Relaxed structures from a DFT study of interstitial Ni in Al7BN8 (Cm)

They can include metastable forms and reference structures, such as a clean host or a free molecule. Learned potentials proposed many of the starting structures, and made any amorphous part.

A periodic cell (Al42B6N48Ni, charge +2, atomic moments summing to 1.7 μB), relaxed in r2SCAN with forces of up to 0.31 eV/Å left:
97
Lattice="9.7657 0 0.0055 4.8829 -9.1373 0.0027 -0.0177 0 -10.5579" pbc="T T T"
N 3.154 -0.015 -10.553
Al 9.893 -9.128 -10.535
Al 5.01 -6.121 -10.538
N 12.92 -6.099 -10.549
Al 4.886 -3.055 -10.548
N 8.016 -3.056 -10.458
Al 7.35 -4.676 -9.769
Al 7.352 -1.437 -9.768
Al 2.539 -4.6 -9.696
N 10.441 -4.615 -9.693
Al 2.54 -1.515 -9.695
N 10.442 -1.497 -9.693
N 5.508 -7.654 -9.622
Al 7.39 -7.689 -9.644
N 10.391 -7.594 -9.619
Al 12.273 -7.562 -9.641
N 5.493 -4.557 -9.614
N 5.495 -1.553 -9.613
N 8.11 -4.868 -8.039
Ni 8.228 -3.056 -7.965
N 8.112 -1.245 -8.038
Al 9.852 -7.669 -7.85
Al 4.969 -7.58 -7.854
Al 10.038 -4.739 -7.918
Al 4.917 -4.617 -7.852
Al 4.916 -1.496 -7.852
Al 10.041 -1.372 -7.918
N 7.946 -7.834 -7.783
N 12.83 -7.419 -7.782
N 3.003 -4.674 -7.806
N 3.006 -1.448 -7.809
N 10.267 -3.056 -7.057
N 5.76 -9.074 -6.973
B 7.365 -9.112 -6.961
Al 12.288 -9.025 -6.979
Al 7.405 -6.225 -6.982
N 10.641 -6.173 -6.972
N 5.57 -6.074 -6.98
B 12.25 -6.132 -6.964
Al 2.449 -3.058 -6.994
N 5.57 -0.038 -6.98
N 5.623 -3.056 -6.878
B 6.982 -3.057 -6.442
N 12.762 -6.095 -5.391
N 2.997 -0.017 -5.397
Al 4.886 -6.1 -5.26
N 8.008 -6.096 -5.253
N 3.035 -3.056 -5.256
Al 9.741 -3.055 -5.255
Al 4.887 -0.012 -5.26
N 8.007 -0.015 -5.253
Al 5.002 -9.131 -5.244
Al 9.886 -6.117 -5.242
N 7.781 -3.056 -5.25
Al 4.868 -3.057 -5.11
N 10.387 -7.654 -4.354
N 5.505 -7.594 -4.355
Al 7.382 -7.609 -4.362
Al 12.264 -7.639 -4.36
Al 2.46 -4.564 -4.356
N 10.345 -4.555 -4.368
N 10.345 -1.555 -4.367
Al 2.46 -1.548 -4.357
Al 7.336 -4.685 -4.264
N 5.469 -4.605 -4.318
N 5.469 -1.507 -4.318
Al 7.337 -1.427 -4.264
Al 4.963 -7.63 -2.581
Al 9.846 -7.619 -2.579
Al 9.846 -4.595 -2.571
Al 9.846 -1.518 -2.571
N 12.813 -7.744 -2.537
N 7.932 -7.508 -2.54
N 7.931 -4.714 -2.479
Al 4.946 -4.575 -2.536
N 3.035 -4.448 -2.529
N 3.033 -1.665 -2.53
Al 4.944 -1.535 -2.536
N 7.932 -1.401 -2.48
N 10.596 -3.055 -1.752
B 12.24 -9.102 -1.72
N 5.721 -6.108 -1.728
B 7.357 -6.148 -1.723
N 10.444 -6.109 -1.732
Al 12.279 -6.105 -1.709
B 2.467 -3.058 -1.739
N 5.565 -3.055 -1.695
Al 7.402 -3.056 -1.683
N 0.678 -0.002 -1.736
Al 2.513 -0.009 -1.714
N 5.721 -0.001 -1.728
N 12.773 -9.081 -0.179
N 7.89 -6.17 -0.182
N 3.022 -3.058 -0.15
Al 4.912 -9.132 -0.023
Al 9.794 -6.118 -0.021
Al 9.95 -3.055 0.006

A periodic cell (Al42B6N48Ni, charge +4), relaxed in r2SCAN with forces of up to 0.21 eV/Å left:
97
Lattice="9.7657 0 0.0055 4.8829 -9.1373 0.0027 -0.0177 0 -10.5579" pbc="T T T"
Al 9.861 -9.133 -10.525
Al 5.031 -6.093 -10.548
Al 9.863 -3.053 -10.523
Al 4.842 -3.04 -10.541
N 7.995 -3.042 -10.517
N 3.11 -0.007 -10.519
Al 9.724 -0.009 -10.538
N 8.066 -6.094 -10.318
Al 7.339 -7.692 -9.638
N 5.486 -7.644 -9.618
Al 12.311 -7.568 -9.644
N 10.399 -7.54 -9.622
Al 2.546 -4.615 -9.649
N 10.4 -4.645 -9.618
N 5.488 -4.542 -9.619
Al 7.34 -4.494 -9.638
Al 7.333 -1.55 -9.636
Al 2.45 -1.5 -9.638
N 5.451 -1.538 -9.603
N 10.334 -1.508 -9.6
Ni 9.176 -6.091 -8.78
N 8.156 -7.451 -7.96
N 8.154 -4.731 -7.958
Al 10.012 -7.781 -7.754
Al 4.969 -7.607 -7.836
N 12.803 -7.495 -7.779
N 3.038 -4.692 -7.784
Al 4.971 -4.581 -7.837
Al 10.01 -4.4 -7.752
Al 4.92 -1.528 -7.843
Al 9.802 -1.519 -7.841
N 7.881 -1.646 -7.734
N 3 -1.402 -7.735
N 5.548 -6.094 -6.982
Al 7.369 -6.092 -6.951
N 10.602 -6.091 -7.044
B 12.262 -6.093 -6.99
N 5.725 -3.016 -6.965
N 0.845 -0.032 -6.966
Al 12.295 -9.115 -6.919
Al 2.529 -3.072 -6.925
N 10.463 -2.938 -6.914
N 5.58 -0.107 -6.919
B 7.192 -2.642 -6.76
B 2.309 -0.41 -6.76
N 12.716 -6.095 -5.406
N 7.827 -2.97 -5.401
N 2.945 -0.08 -5.402
Al 4.858 -6.095 -5.265
N 8.001 -6.093 -5.255
Al 9.867 -6.092 -5.261
N 12.895 -9.134 -5.21
N 3.13 -3.052 -5.215
Al 4.982 -3.045 -5.19
Al 9.743 -2.991 -5.233
Al 4.86 -0.057 -5.237
Al 0.098 -0.004 -5.193
N 10.345 -7.659 -4.404
N 5.483 -7.587 -4.354
Al 7.341 -7.607 -4.428
Al 12.235 -7.641 -4.356
N 5.482 -4.6 -4.356
Al 7.341 -4.579 -4.428
Al 2.47 -4.546 -4.362
N 10.345 -4.525 -4.402
Al 2.461 -1.611 -4.278
N 5.477 -1.509 -4.296
N 10.359 -1.538 -4.292
Al 7.346 -1.438 -4.274
Al 4.927 -7.661 -2.585
Al 9.831 -7.626 -2.638
N 7.887 -7.457 -2.567
N 7.887 -4.733 -2.567
Al 9.83 -4.559 -2.636
Al 4.929 -4.526 -2.586
N 12.793 -7.758 -2.518
N 3.03 -4.43 -2.525
N 3.018 -1.653 -2.474
Al 4.932 -1.537 -2.525
Al 9.814 -1.511 -2.523
N 7.902 -1.4 -2.471
B 7.219 -6.096 -2.194
N 10.473 -6.092 -1.879
N 5.751 -6.093 -1.785
N 5.528 -9.132 -1.684
N 10.562 -9.114 -1.718
B 12.203 -9.134 -1.696
Al 12.312 -6.093 -1.746
B 2.438 -3.053 -1.702
N 5.528 -3.054 -1.685
Al 7.357 -3.052 -1.683
N 10.562 -3.069 -1.717
Al 2.474 0 -1.686
Al 9.917 -6.091 -0.23
N 12.72 -9.135 -0.088
N 2.957 -3.051 -0.094
N 12.935 -6.092 -0.006

A periodic cell (Al42B6N48Ni), relaxed in r2SCAN with forces of up to 0.15 eV/Å left:
97
Lattice="9.7657 0 0.0055 4.8829 -9.1373 0.0027 -0.0177 0 -10.5579" pbc="T T T"
N 8.034 -9.132 -10.544
Al 9.893 -9.115 -10.529
Al 5.011 -6.113 -10.533
N 12.918 -6.096 -10.541
Al 4.898 -3.045 -10.545
N 8.048 -3.046 -10.529
Al 9.943 -3.046 -10.543
Al 7.367 -4.638 -9.753
Al 7.367 -1.455 -9.752
Al 2.55 -4.59 -9.668
N 10.465 -4.595 -9.688
Al 2.551 -1.502 -9.668
N 10.465 -1.497 -9.689
Al 7.39 -7.661 -9.636
N 5.505 -7.646 -9.622
N 10.388 -7.581 -9.619
Al 12.274 -7.569 -9.634
N 5.491 -4.553 -9.627
N 5.492 -1.537 -9.626
N 8.113 -4.934 -8.092
N 8.114 -1.159 -8.09
Ni 7.969 -3.046 -8.05
Al 9.938 -4.638 -7.915
Al 9.94 -1.452 -7.914
N 7.939 -7.837 -7.781
Al 4.964 -7.6 -7.847
Al 9.846 -7.629 -7.843
N 12.822 -7.394 -7.779
N 3.052 -4.663 -7.8
Al 4.963 -4.589 -7.836
Al 4.963 -1.502 -7.836
N 3.054 -1.431 -7.799
N 5.758 -9.114 -6.997
Al 12.288 -9.03 -7
Al 7.406 -6.2 -7.004
N 5.565 -6.087 -6.978
N 10.641 -6.112 -6.995
B 12.247 -6.088 -6.987
Al 2.49 -3.047 -6.972
N 10.395 -3.046 -7.011
B 2.482 -0.006 -6.993
N 5.565 -0.003 -6.977
N 5.598 -3.044 -6.834
B 7.049 -3.046 -6.511
N 12.763 -6.078 -5.381
N 2.997 -0.015 -5.388
Al 4.886 -6.093 -5.265
N 8.01 -6.092 -5.26
Al 9.891 -6.091 -5.263
Al 9.739 -3.045 -5.285
Al 0.125 0 -5.268
Al 4.886 0.001 -5.264
N 8.01 0 -5.259
N 3.065 -3.046 -5.22
N 7.783 -3.047 -5.218
Al 4.895 -3.046 -5.109
N 5.506 -7.596 -4.362
Al 7.385 -7.601 -4.374
N 10.387 -7.632 -4.359
Al 12.266 -7.629 -4.372
Al 2.465 -4.549 -4.352
N 10.351 -4.542 -4.36
Al 2.463 -1.543 -4.352
N 10.351 -1.548 -4.359
Al 7.348 -4.661 -4.285
N 5.475 -4.607 -4.311
N 5.475 -1.484 -4.309
Al 7.349 -1.432 -4.284
Al 4.96 -7.626 -2.587
Al 9.843 -7.602 -2.584
Al 9.845 -4.585 -2.573
Al 9.846 -1.507 -2.572
N 12.811 -7.724 -2.544
N 7.93 -7.507 -2.547
N 7.932 -4.714 -2.494
Al 4.952 -4.57 -2.537
N 3.04 -4.441 -2.518
N 3.039 -1.653 -2.518
Al 4.951 -1.52 -2.536
N 7.933 -1.379 -2.493
N 10.607 -3.045 -1.752
N 5.557 -9.13 -1.724
N 10.599 -9.12 -1.726
B 12.243 -9.096 -1.72
N 5.716 -6.106 -1.73
B 7.361 -6.134 -1.722
N 10.441 -6.097 -1.722
Al 12.277 -6.094 -1.699
B 2.473 -3.048 -1.729
N 5.568 -3.045 -1.703
Al 7.409 -3.047 -1.705
Al 2.511 0.001 -1.705
N 12.766 -9.083 -0.198
N 7.884 -6.149 -0.201
N 3.036 -3.046 -0.142
Al 9.791 -6.088 0.001
Al 0.025 -0.003 -0.004

A periodic cell (Al42B6N48Ni, charge -2), relaxed in r2SCAN with forces of up to 0.25 eV/Å left:
97
Lattice="9.7657 0 0.0055 4.8829 -9.1373 0.0027 -0.0177 0 -10.5579" pbc="T T T"
Al 9.87 -9.099 -10.54
Al 4.988 -6.129 -10.542
N 12.894 -6.081 -10.537
N 3.129 -0.012 -10.542
Al 7.381 -4.638 -9.823
Al 7.38 -1.449 -9.827
Al 2.55 -4.577 -9.665
N 5.503 -4.566 -9.651
N 10.465 -4.589 -9.68
Al 2.554 -1.518 -9.666
N 5.503 -1.525 -9.653
N 10.471 -1.505 -9.681
N 5.491 -7.66 -9.622
Al 7.377 -7.677 -9.631
N 10.375 -7.569 -9.62
Al 12.261 -7.555 -9.627
Ni 7.97 -3.036 -8.156
N 8.103 -4.932 -8.127
N 8.113 -1.144 -8.138
Al 4.954 -4.595 -7.866
Al 9.926 -4.624 -7.909
Al 4.956 -1.498 -7.867
Al 9.931 -1.463 -7.911
N 7.936 -7.832 -7.777
Al 4.957 -7.608 -7.849
Al 9.844 -7.624 -7.846
N 12.816 -7.392 -7.772
N 3.047 -4.661 -7.798
N 3.05 -1.43 -7.798
N 5.757 -9.116 -6.999
Al 12.294 -9.047 -7.005
Al 7.408 -6.18 -7.005
N 5.563 -6.087 -6.993
N 10.634 -6.11 -6.997
B 12.249 -6.089 -6.979
Al 2.482 -3.046 -6.957
N 10.387 -3.045 -6.984
B 2.486 0 -6.982
N 5.566 -0.007 -6.991
N 5.556 -3.046 -6.891
B 7.014 -3.046 -6.637
N 12.775 -6.08 -5.389
N 7.765 -3.048 -5.401
N 3.01 -0.013 -5.393
Al 4.904 -6.083 -5.264
N 8.009 -6.076 -5.259
Al 9.89 -6.09 -5.259
Al 0.125 -0.002 -5.266
Al 4.904 -0.011 -5.264
N 8.01 -0.017 -5.261
N 3.078 -3.047 -5.216
Al 9.704 -3.046 -5.221
Al 4.916 -3.047 -5.124
N 5.5 -7.594 -4.366
Al 7.382 -7.593 -4.369
N 10.382 -7.635 -4.365
Al 12.264 -7.637 -4.369
N 10.379 -4.565 -4.372
N 10.379 -1.526 -4.372
Al 2.477 -4.552 -4.333
N 5.504 -4.599 -4.33
Al 2.475 -1.543 -4.333
N 5.505 -1.494 -4.33
Al 7.409 -4.576 -4.247
Al 7.41 -1.517 -4.248
Al 4.93 -7.67 -2.585
Al 9.813 -7.56 -2.584
Al 9.717 -4.453 -2.606
Al 9.717 -1.641 -2.606
N 7.908 -7.591 -2.549
N 12.788 -7.64 -2.549
Al 5.014 -4.586 -2.542
N 3.096 -4.429 -2.515
N 3.093 -1.666 -2.515
Al 5.012 -1.507 -2.542
N 7.837 -4.951 -2.44
N 7.837 -1.143 -2.44
Al 7.539 -3.047 -1.91
N 10.406 -6.026 -1.751
N 0.639 -0.067 -1.755
N 10.554 -9.058 -1.719
B 12.217 -9.006 -1.724
N 5.675 -6.172 -1.719
B 7.333 -6.224 -1.723
Al 12.249 -6.034 -1.71
B 2.525 -3.047 -1.73
N 5.639 -3.046 -1.732
N 10.72 -3.048 -1.722
Al 2.483 -0.059 -1.715
N 12.756 -9.022 -0.187
N 7.874 -6.206 -0.183
N 3.091 -3.048 -0.119
N 8.094 -3.045 -0.058
Al 9.781 -6.076 -0.022
Al 4.967 -3.046 -0.025
Al 9.982 -3.046 -0.011
Al 0.014 -0.018 -0.023

A periodic cell (Al42B6N48Ni, charge -2, atomic moments summing to 1 μB), relaxed in r2SCAN with forces of up to 0.22 eV/Å left:
97
Lattice="9.7657 0 0.0055 4.8829 -9.1373 0.0027 -0.0177 0 -10.5579" pbc="T T T"
N 3.147 -0.002 -10.551
Al 9.888 -9.109 -10.543
Al 5.001 -6.128 -10.532
N 12.904 -6.102 -10.54
Al 7.392 -4.604 -9.763
Al 7.384 -1.465 -9.823
Al 2.554 -4.595 -9.662
N 10.463 -4.6 -9.678
Al 2.586 -1.521 -9.676
N 10.515 -1.521 -9.706
N 5.486 -7.671 -9.626
Al 7.375 -7.67 -9.641
N 10.386 -7.577 -9.632
Al 12.275 -7.592 -9.632
N 5.509 -4.567 -9.636
N 5.504 -1.534 -9.645
N 8.224 -1.012 -8.258
N 8.08 -4.847 -8.066
Ni 7.987 -2.931 -8.038
Al 4.928 -7.633 -7.851
Al 9.847 -7.619 -7.858
Al 9.911 -4.608 -7.905
Al 9.979 -1.454 -7.936
N 7.938 -7.817 -7.795
N 12.79 -7.4 -7.767
N 3.047 -4.669 -7.805
Al 4.965 -4.593 -7.838
Al 4.974 -1.525 -7.838
N 3.053 -1.429 -7.804
N 5.775 -9.117 -6.996
B 7.368 -9.134 -6.99
N 10.43 -9.133 -6.999
Al 12.28 -9.127 -7.012
Al 7.397 -6.169 -7.021
N 5.551 -6.113 -6.996
N 10.621 -6.101 -7.004
B 12.238 -6.098 -6.998
Al 2.495 -3.05 -6.964
N 10.398 -3.038 -6.982
N 5.536 -3.07 -6.861
B 6.995 -2.748 -6.479
N 12.758 -6.075 -5.391
N 3.001 -0.021 -5.393
N 12.914 -9.117 -5.273
Al 4.882 -6.102 -5.277
N 8.006 -6.118 -5.277
Al 9.884 -6.093 -5.27
Al 0.136 -0.006 -5.269
Al 4.886 -0.008 -5.282
N 3.062 -3.054 -5.211
N 7.784 -3.08 -5.2
Al 9.71 -3.049 -5.236
Al 4.897 -3.063 -5.13
N 5.502 -7.6 -4.361
Al 7.378 -7.613 -4.377
N 10.379 -7.639 -4.371
Al 12.261 -7.624 -4.389
N 10.364 -4.566 -4.364
N 10.373 -1.538 -4.362
Al 7.352 -4.674 -4.306
Al 2.465 -4.555 -4.337
N 5.471 -4.624 -4.326
Al 2.472 -1.551 -4.337
N 5.464 -1.49 -4.332
Al 7.353 -1.441 -4.339
Al 4.937 -7.666 -2.584
N 12.792 -7.676 -2.567
Al 9.82 -7.577 -2.59
Al 9.763 -4.487 -2.59
Al 9.761 -1.617 -2.592
N 7.911 -7.559 -2.55
N 7.856 -4.868 -2.5
Al 4.989 -4.588 -2.542
N 3.082 -4.446 -2.514
N 3.08 -1.664 -2.513
Al 4.988 -1.518 -2.547
N 7.852 -1.241 -2.523
B 12.22 -9.063 -1.761
Al 7.51 -3.051 -1.839
N 10.563 -9.087 -1.739
N 5.687 -6.153 -1.723
B 7.333 -6.169 -1.736
Al 12.258 -6.069 -1.708
N 10.413 -6.049 -1.747
B 2.525 -3.058 -1.718
N 5.627 -3.052 -1.733
N 10.715 -3.058 -1.72
N 0.643 -0.057 -1.745
Al 2.488 -0.042 -1.711
N 12.745 -9.063 -0.248
N 7.873 -6.165 -0.184
N 3.098 -3.064 -0.128
N 8.096 -3.047 -0.058
Al 9.784 -6.084 -0.016
Al 4.969 -3.057 -0.012
Al 9.985 -3.054 -0.001
Al 9.768 -0.04 0

A periodic cell (Al42B6N48Ni, charge -4), relaxed in r2SCAN with forces of up to 0.27 eV/Å left:
97
Lattice="9.7657 0 0.0055 4.8829 -9.1373 0.0027 -0.0177 0 -10.5579" pbc="T T T"
Al 9.877 -9.104 -10.528
Al 4.993 -6.126 -10.531
N 12.899 -6.034 -10.51
Al 4.88 -3.045 -10.518
N 3.135 -0.057 -10.516
Al 7.399 -4.624 -9.806
Al 7.401 -1.466 -9.808
N 5.534 -4.587 -9.664
N 10.502 -4.578 -9.693
N 5.537 -1.504 -9.666
N 10.509 -1.514 -9.692
N 5.493 -7.664 -9.614
Al 7.384 -7.7 -9.614
N 10.377 -7.565 -9.613
Al 12.267 -7.53 -9.611
Al 2.624 -4.434 -9.595
Al 2.629 -1.658 -9.595
N 8.159 -4.922 -8.127
Ni 8.038 -3.041 -8.133
N 8.161 -1.161 -8.131
Al 9.996 -4.654 -7.914
Al 4.845 -4.517 -7.906
Al 4.847 -1.575 -7.908
Al 9.997 -1.435 -7.915
N 7.919 -7.766 -7.76
Al 9.824 -7.655 -7.836
Al 4.94 -7.575 -7.838
N 12.803 -7.462 -7.756
N 2.971 -4.874 -7.683
N 2.974 -1.218 -7.679
Al 2.562 -3.047 -7.147
N 5.725 -9.057 -6.973
B 7.357 -9.07 -6.954
Al 12.276 -9.103 -7.003
N 10.607 -6.171 -6.97
B 12.239 -6.161 -6.95
Al 7.394 -6.125 -7.007
N 5.542 -6.031 -7.008
N 10.422 -3.045 -7.024
N 5.542 -0.061 -7.006
N 5.569 -3.047 -6.868
B 7.012 -3.045 -6.659
N 7.79 -3.044 -5.443
Al 4.979 -9.122 -5.26
N 7.886 -9.098 -5.348
Al 4.898 -6.069 -5.27
Al 9.86 -6.106 -5.258
N 12.769 -6.132 -5.346
N 3.07 -3.046 -5.294
Al 9.728 -3.046 -5.285
Al 4.898 -0.022 -5.268
N 7.982 -6.051 -5.238
N 7.984 -0.04 -5.238
Al 4.905 -3.047 -5.13
N 5.489 -7.583 -4.352
Al 2.472 -4.558 -4.4
N 10.364 -4.565 -4.396
Al 2.471 -1.536 -4.4
N 10.364 -1.527 -4.396
Al 12.255 -7.657 -4.34
Al 7.373 -7.573 -4.343
N 10.371 -7.644 -4.35
N 5.507 -4.59 -4.321
N 5.506 -1.504 -4.32
Al 7.415 -4.522 -4.227
Al 7.414 -1.568 -4.226
Al 4.931 -7.659 -2.571
Al 9.813 -7.571 -2.57
N 3.08 -4.452 -2.596
Al 9.724 -4.482 -2.621
N 3.077 -1.645 -2.595
Al 9.725 -1.611 -2.619
N 7.908 -7.588 -2.52
N 12.79 -7.642 -2.518
Al 4.997 -4.575 -2.539
Al 4.996 -1.518 -2.538
N 7.851 -4.957 -2.426
N 7.852 -1.135 -2.423
Al 7.509 -3.046 -1.911
B 2.514 -3.047 -1.811
N 10.676 -3.048 -1.784
N 0.648 -0.059 -1.751
N 10.558 -9.064 -1.712
B 12.232 -9.003 -1.699
N 5.678 -6.165 -1.713
B 7.349 -6.226 -1.702
N 10.413 -6.033 -1.746
Al 12.259 -6.011 -1.693
N 5.616 -3.046 -1.702
Al 2.495 -0.083 -1.698
N 3.049 -3.047 -0.36
N 12.773 -9.015 -0.167
N 7.889 -6.212 -0.166
N 8.118 -3.046 -0.091
Al 9.799 -6.064 -0.004
Al 10.013 -3.045 -0.029
Al 0.034 -0.03 -0.008

A periodic cell (Al42B6N48Ni, charge -3, atomic moments summing to 0.4 μB), relaxed in r2SCAN with forces of up to 0.25 eV/Å left:
97
Lattice="9.7657 0 0.0055 4.8829 -9.1373 0.0027 -0.0177 0 -10.5579" pbc="T T T"
Al 9.887 -9.108 -10.531
Al 5.004 -6.12 -10.534
N 12.909 -6.042 -10.523
Al 4.867 -3.045 -10.491
N 3.143 -0.049 -10.527
Al 7.4 -4.629 -9.779
Al 7.4 -1.464 -9.778
N 5.541 -4.589 -9.659
N 10.507 -4.582 -9.697
N 5.541 -1.501 -9.66
N 10.508 -1.51 -9.697
N 5.5 -7.659 -9.625
Al 7.39 -7.692 -9.628
N 10.384 -7.569 -9.621
Al 12.274 -7.536 -9.625
Al 2.628 -4.447 -9.604
Al 2.629 -1.644 -9.603
N 8.165 -4.924 -8.115
Ni 8.028 -3.047 -8.068
N 8.163 -1.171 -8.112
Al 10.002 -4.658 -7.917
Al 4.844 -4.497 -7.903
Al 4.845 -1.595 -7.903
Al 10.001 -1.434 -7.918
N 7.918 -7.77 -7.773
Al 9.822 -7.661 -7.845
Al 4.941 -7.568 -7.849
N 12.803 -7.461 -7.769
N 2.966 -4.869 -7.691
N 2.968 -1.222 -7.688
Al 2.571 -3.046 -7.148
N 5.722 -9.054 -6.98
B 7.35 -9.071 -6.967
Al 12.268 -9.092 -7.016
N 10.606 -6.175 -6.976
B 12.233 -6.16 -6.964
Al 7.386 -6.138 -7.02
N 5.537 -6.024 -7.013
N 10.427 -3.046 -7.028
N 5.537 -0.066 -7.012
N 5.603 -3.046 -6.829
B 7.038 -3.046 -6.568
N 7.877 -9.103 -5.356
N 12.76 -6.126 -5.355
Al 4.98 -9.119 -5.269
Al 4.885 -6.072 -5.282
N 7.981 -6.075 -5.255
Al 9.861 -6.109 -5.266
N 3.063 -3.046 -5.293
N 7.799 -3.044 -5.306
Al 9.749 -3.045 -5.298
Al 4.884 -0.019 -5.281
N 7.982 -0.016 -5.254
Al 4.892 -3.046 -5.122
N 5.487 -7.581 -4.359
Al 7.369 -7.586 -4.353
N 10.369 -7.646 -4.357
Al 12.251 -7.643 -4.351
Al 2.467 -4.557 -4.408
N 10.354 -4.562 -4.393
Al 2.466 -1.535 -4.408
N 10.354 -1.529 -4.394
N 5.49 -4.596 -4.314
Al 7.374 -4.609 -4.264
N 5.49 -1.495 -4.314
Al 7.374 -1.481 -4.263
Al 4.94 -7.645 -2.58
Al 9.824 -7.584 -2.577
N 3.062 -4.452 -2.597
Al 9.775 -4.519 -2.61
N 3.06 -1.643 -2.597
Al 9.776 -1.573 -2.61
N 12.796 -7.676 -2.528
N 7.914 -7.554 -2.53
N 7.878 -4.869 -2.461
Al 4.972 -4.569 -2.533
Al 4.971 -1.523 -2.533
N 7.879 -1.225 -2.459
B 2.505 -3.046 -1.812
Al 7.476 -3.047 -1.812
N 10.645 -3.046 -1.787
N 0.658 -0.038 -1.752
N 10.571 -9.087 -1.723
B 12.24 -9.044 -1.711
B 7.356 -6.186 -1.714
N 5.689 -6.142 -1.726
N 10.424 -6.053 -1.747
Al 12.268 -6.034 -1.697
N 5.602 -3.046 -1.693
Al 2.503 -0.059 -1.702
N 3.038 -3.046 -0.357
N 12.778 -9.042 -0.184
N 7.896 -6.187 -0.187
Al 9.806 -6.067 -0.004
N 8.111 -3.046 -0.043
Al 10.011 -3.046 -0.017
Al 0.04 -0.024 -0.009

A periodic cell (Al42B6N48Ni, charge -3, atomic moments summing to 1.4 μB), relaxed in r2SCAN with forces of up to 0.17 eV/Å left:
97
Lattice="9.7657 0 0.0055 4.8829 -9.1373 0.0027 -0.0177 0 -10.5579" pbc="T T T"
Al 9.89 -9.105 -10.542
Al 5.003 -6.133 -10.531
N 12.905 -6.08 -10.529
Al 4.918 -3.056 -10.524
N 3.148 -0.025 -10.539
Al 7.401 -4.606 -9.761
Al 7.394 -1.468 -9.818
N 10.486 -4.592 -9.68
N 5.525 -1.512 -9.66
N 10.537 -1.526 -9.708
N 5.489 -7.675 -9.624
Al 7.381 -7.681 -9.635
N 10.387 -7.572 -9.631
Al 12.277 -7.579 -9.624
N 5.529 -4.588 -9.65
Al 2.596 -4.532 -9.631
Al 2.627 -1.585 -9.641
N 8.237 -1.042 -8.248
N 8.104 -4.848 -8.071
Ni 8.002 -2.941 -8.031
Al 9.836 -7.638 -7.855
Al 9.937 -4.62 -7.905
Al 4.913 -4.538 -7.865
Al 4.907 -1.572 -7.87
Al 10.005 -1.445 -7.935
N 7.927 -7.785 -7.788
Al 4.918 -7.612 -7.847
N 12.781 -7.442 -7.759
N 3.002 -4.785 -7.741
N 3 -1.307 -7.735
N 5.751 -9.085 -6.986
B 7.357 -9.103 -6.982
N 5.537 -6.075 -7.009
Al 7.384 -6.145 -7.024
N 10.605 -6.131 -6.994
B 12.229 -6.131 -6.988
Al 2.536 -3.05 -7.039
N 10.419 -3.039 -6.995
N 5.528 -0.032 -7.016
Al 7.382 -0.03 -7.013
N 5.555 -3.06 -6.844
B 7.007 -2.732 -6.469
N 7.88 -9.134 -5.367
N 12.756 -6.099 -5.372
Al 5.008 -9.133 -5.265
N 12.904 -9.121 -5.263
Al 4.878 -6.092 -5.283
N 7.995 -6.111 -5.273
Al 9.874 -6.102 -5.27
Al 9.726 -3.049 -5.254
Al 4.881 -0.017 -5.287
N 3.061 -3.054 -5.242
N 7.803 -3.081 -5.197
Al 4.896 -3.06 -5.131
N 5.496 -7.59 -4.357
Al 7.373 -7.605 -4.365
N 10.373 -7.645 -4.367
Al 12.256 -7.631 -4.376
Al 2.467 -4.561 -4.366
N 10.363 -4.57 -4.375
Al 2.472 -1.546 -4.366
N 10.372 -1.534 -4.373
Al 7.354 -4.664 -4.301
N 5.475 -4.618 -4.321
N 5.467 -1.493 -4.323
Al 7.354 -1.449 -4.334
Al 4.935 -7.664 -2.58
N 12.79 -7.675 -2.553
Al 9.82 -7.578 -2.586
N 3.078 -4.455 -2.554
Al 9.761 -4.488 -2.6
N 3.076 -1.656 -2.55
Al 9.759 -1.614 -2.602
N 7.91 -7.559 -2.537
N 7.857 -4.871 -2.494
Al 4.985 -4.582 -2.537
Al 4.985 -1.524 -2.54
N 7.852 -1.238 -2.515
B 12.224 -9.057 -1.752
B 2.524 -3.057 -1.757
Al 7.504 -3.05 -1.832
N 10.565 -9.085 -1.737
N 5.688 -6.154 -1.722
B 7.34 -6.177 -1.727
Al 12.262 -6.054 -1.703
N 10.415 -6.047 -1.748
N 5.622 -3.052 -1.711
N 10.701 -3.056 -1.747
N 0.646 -0.058 -1.747
Al 2.492 -0.057 -1.704
N 3.079 -3.065 -0.253
N 12.758 -9.056 -0.238
N 7.885 -6.171 -0.183
N 8.111 -3.049 -0.061
Al 9.797 -6.075 -0.01
Al 10.004 -3.053 -0.01
Al 9.781 -0.047 0.004
